First-principles data

α-cristobalite SiO2(101) surface with 4.9 single silanol groups per nm², band of the O-H stretch of hydrogen-bonded OH bonded to Si (one mode per cell) at the reacting site after the step O-Hf(OMe)3* → O-HfH(OMe)2* + H2C=O (earlier: Hf(OMe)4 monomer binds at O-H and loses OMe as MeOH), computational cell 1.6 nm² in area
functional: r2SCAN+rVV10
remark: not checked against measurements; the product may have lower forms
absolute IR intensity A per cell (E-field perpendicular to the surface): 280 km/mol

(2×1)-reconstructed Si(100) surface with each dimer atom capped by a single H, band of the rock of CH3 bonded to N (mixed with the antisymmetric deformation of CH3 bonded to N; the highest in wavenumber of 3 such; one mode per cell) at the reacting site after the step Si-H* + Mo(NtBu)2(NMe2)2 → Si-Mo(NtBu)2(NMe2)* + HNMe2, computational cell 1.2 nm² in area
functional: DFT (PBEsol)
remark: not checked against measurements; the product may have lower forms; rough, from few k-points
infrared band strength per cell, summed over the two in-plane axes: 21 km/mol